Computed values

1. MgZn3Te2SSe (Amm2, #38): HSE06 computed E_g 1.97 eV
2. MgZn3S4 (P3m1, #156): PET-OMat-S (machine-learned potential) volume per atom 20.9 Å³ per atom
3. ZrAuGa2 (P4/mmm, #123), P = 1.5 GPa: HSE06 density of electronic states g(E) within roughly 0.2 eV on either side of the Fermi level 0.287 states/eV per atom, average v_F 7.959 10⁵ m/s
4. PbCd2Te3 (Imm2, #44): SCAN computed E_g 1.35 eV
5. PtZnIn (F-43m, #216): HSE06 computed E_g 0.00 eV
6. FrInO2 (I-42d, #122), [100] axis strained uniaxially by -1%: r²SCAN static dielectric constant 12.5
7. Co2Ni3Ag (P4/mmm, #123), (001) biaxial strain, ε = -0.75%: SevenNet-0 (machine-learned potential) minimum optical phonon frequency ω_min at the Γ point (imaginary modes negative) 64.61 cm-1
8. YMoGe (P4/nmm, #129): SevenNet-l3i5 (machine-learned potential) E_f -0.55 eV/atom
9. Pb2Sn2Se2TeS (Cm, #8): HSE06 (remark: without LO-TO splitting) top zone-centre optical mode 180 cm-1
10. GaAl2P3 (P3m1), +3% uniaxial strain along [0001], other dimensions held: PBEsol elastic strain energy 9.167 meV/atom, σ_uniaxial (tensile > 0) 4.818 GPa
11. Pd3CuAu2In6 (R-3, #148): MACE-MPA-0 (machine-learned potential) volume per atom 21.6 Å³ per atom
12. Al4PAs3 (P-4m2, #115), (001) biaxial strain, ε = +2%: PBEsol+D3(BJ) computed E_g 1.08 eV
13. La2H2Te2SeS (Pm, #6): HSE06 E_f -1.23 eV/atom
14. Cs2LiAlCl6 (Fm-3m, #225), (111) biaxial strain, ε = +1.5%: DD-r2SCANH computed minimum direct band gap 7.287 eV
15. CaAl2B2O7 (R32, #155): r²SCAN minimum optical phonon frequency ω_min at the Γ point (imaginary modes negative) 32.01 cm-1, average ε_∞ 2.397, polarization-averaged long-wavelength refractive index 1.548, linear birefringence (e-ray index minus o-ray index) -0.069
16. InGa5As3Sb3 (P3m1, #156), (0001)-plane biaxial strain: +2.4%, cell clamped out of plane: r2SCAN50 computed E_g 2.14 eV
17. Zr3S2Se4 (P-3m1, #164), (0001) biaxial strain, ε = +1%: rVV10+SOC elastic strain energy 2.053 meV/atom, avg. in-plane stress (+ = tension) 1.293 GPa
18. Ti3C2V (P63/mmc, #194): PBEsol E_f -0.55 eV/atom
19. MnCo2AgN (P4/mmm, #123): PET-OMat-S (machine-learned potential) C44 60.28 GPa, Hill-averaged Poisson ratio 0.297, longitudinal wave velocity of the polycrystalline aggregate 5.457 km/s, S-wave velocity of the polycrystalline material 2.933 km/s, θ_D from elastic constants 430.8 K
20. Ba3Mn2O5 (Immm, #71), lattice parameters set to Ba3Cu2O5 values: PBEsol (remark: without LO-TO splitting) top zone-centre optical mode 538 cm-1
21. NaLiSnO3 (C2, #5): PBEsol average ε_∞ 3.234, polarization-averaged long-wavelength refractive index 1.798
22. SrAg2GaSn (C2): HSE06 computed E_g 0.00 eV
23. Sr2WAlO6 (Fm-3m, #225): PBEsol K_0 188 GPa
24. Y2CuZnAs2O2 (P-4m2), +0.8% biaxial strain in the (110) plane: r²SCAN minimum optical phonon frequency ω_min at the Γ point (imaginary modes negative) 51.95 cm-1